With MS-PBEl, we obtain for Os4Sb4TeS3 (P1) (remark: doubtful: it includes the strain energy of another functional's geometry) an energy of mixing from OsSbTe and OsSbS in the P21/c structure of 47.55 meV/atom.